DFT results

formula	symmetry	system	functional	remark	result
CuAl2PN4	I-42m, No. 121	-	r²SCANh	-	net moment 0.0 μB per atom
Sr4SnO5	Cm	-	r²SCAN	-	volume 17 Å³ per atom
Ru3As2	P-1	-	r²SCAN+rVV10	-	net moment 0.0 μB per atom
Y8MnFe4Sc2GaO24	P21/c, No. 14	-	HSE06	-	calculated band gap with spin-orbit coupling 2.37 eV
AgPN2	I-42d	-	HSE06	-	calculated least direct gap 4.17 eV; calculated band gap with spin-orbit coupling 3.31 eV; density 6.30 g/cm³; energy above competing phases 144 meV/atom
NiMnTi2N4	P4/mmm, No. 123	-	r²SCAN	-	density 5.93 g/cm³; energy above competing phases 51 meV/atom; cohesive energy 5.64 eV/atom; states at Fermi level 0.29 per eV per atom
LiMnCoSb	F-43m, No. 216	-	r²SCAN	-	energy of formation -0.2 eV per atom
Pr5As2O10Cl	C2/m, No. 12	-	HSE06	4f levels left out	calculated least direct gap 4.52 eV
NbFe12Co3Be32	I-4m2, No. 119	-	r²SCAN	-	net moment 0.7 μB per atom
(113)-oriented Mn2Co4SiP surface	P4/mmm, No. 123	-	r²SCAN	-	surface energy 2.2 J/m²
Ti2Cr2AlC3	P63/mmc	(0001) surface	r²SCAN	-	surface energy 2.0 J/m²
InGaV2O6	P-6m2, No. 187	-	r²SCAN+U	-	volume 11 Å³ per atom
(11-26)-oriented Nb15Al3Sn2 surface	R32, No. 155	-	r²SCAN	-	surface energy 2.1 J/m²
CdAlGeAs3	Pc, No. 7	-	r²SCAN+rVV10	-	density 5.01 g/cm³; energy above competing phases 15 meV/atom; cohesive energy 3.33 eV/atom
CoNiPt2	P4/mmm, No. 123	-	r²SCAN	-	density 15.95 g/cm³; energy above competing phases 6 meV/atom; cohesive energy 5.32 eV/atom; states at Fermi level 0.99 per eV per atom
Tl2CaO2	Cm, No. 8	no spin	r²SCAN	-	density 8.72 g/cm³; cohesive energy 3.93 eV/atom; states at Fermi level 0.15 per eV per atom